step in which adsorbed CCHCH₂CHCCH₂CH₂CO and adsorbed O react to give adsorbed CCHCH₂CHCCHCH₂CO and adsorbed OH on Ir(111); RPBE//rev-vdW-DF2 (remark: not checked against measurements); ΔE_r (each adsorbed species calculated separately) 0.24 eV
Mo(110) bearing 3.6 terrace Br per nm², etch step *MoBr2 + *Br → MoBr3(g) (the Mo is an adatom, and takes Br from the terrace), 1.12 nm² cell; rev-vdW-DF2//r2SCAN+rVV10 (remark: not checked against measurements); energy change to the adsorbed product in its lowest-energy binding mode found 0.41 eV
otherwise H-covered Si(001)-2×1, reaction SiH3* + H* → SiH2* + H2(g) (elimination from an adsorbed fragment; the group's H leaves with the other site's H) at the two atoms of one dimer (Si-SiH3 and Si-H), 2.36 nm² cell; RPBE//r2SCAN+rVV10 (remark: not checked against measurements; the path's product lies well above the lowest); ΔE to the non-interacting products (reaction energy) 2.50 eV; ΔE_rxn (adsorbed products, before desorption) 2.52 eV; product desorption energy -0.02 eV
splitting of surface-bound Si₃H₈ into surface-bound SiH₃SiH₂SiH₂ and one hydrogen adatom on the molybdenum/silicon-terminated (110) face of tetragonal MoSi₂; optB88-vdW//rev-vdW-DF2 (remark: not checked against measurements; an adsorbate has partly split; a bond is so stretched that an adsorbate may be little more than its pieces); ΔE_r (each adsorbed species calculated separately) -0.09 eV
loss of one Cl atom from adsorbed AlHCl₂ to the Al/Co-terminated CoAl(110) surface, leaving AlHCl* and Cl*; optB88-vdW//rev-vdW-DF2 (remark: this method puts whole depositions too far uphill); ΔE_r (each adsorbed species calculated separately) -0.21 eV
loss of one H atom from adsorbed CH₃CH to the Al/Sc-terminated Al₃Sc(111) surface, leaving CH₂CH* and H*; rev-vdW-DF2 (remark: not checked against measurements); ΔE_r (each adsorbed species calculated separately) 0.54 eV
CH₂NC* → CH₂* + CN* on Si-terminated NiSi₂(111); RPBE//rev-vdW-DF2 (remark: not checked against measurements); ΔE_r (each adsorbed species calculated separately) -0.19 eV
clean Ru(0001), reaction Hf(MeCp)2Me(OMe) → C14H19HfO* + H* (by C-H scission; Hf(MeCp)2Me(OMe) = methoxo(methyl)bis(methylcyclopentadienyl)hafnium) at a full inhibitor layer of acetic acid (bound by AcOH → C2H3O2* + ½ H2; 7.6 per nm²), less one molecule per cell,, 1.57 nm² cell; rev-vdW-DF2//r2SCAN+rVV10 (remark: not checked against measurements; a product has no bond to the surface, and might desorb); energy of the adsorbed products relative to the separated reactants 0.68 eV